First-principles data

MACE-MPA-0 (machine-learned potential) gives Mn2Co3Pt4Ni3 in P2/m (remark: without LO-TO splitting) a highest-frequency Γ mode without LO–TO splitting of 242 cm^-1. rev-vdW-DF2 predicts that ZrPt2S2Se4 in No. 156 has an average volume per atom of 21.6 A^3/atom. r2SCAN meta-GGA predicts that In2Ga2PSb3 in No. 115 (using the In2Al2PSb3 cell parameters) has a shear modulus (VRH average) of 29.85 GPa, an E_VRH of 74.85 GPa, an elastic stiffness constant C11 of 95.45 GPa, an elastic stiffness constant C12 of 19.82 GPa, an elastic stiffness constant C13 of 36.81 GPa and an elastic stiffness constant C33 of 78.48 GPa. HSE06+BSE predicts that C6H5AsO3 in No. 11 (at a pressure of 1 GPa) has an EB of the lowest-lying direct exciton of 1.110 eV and an EX (lowest bright state) of 2.208 eV.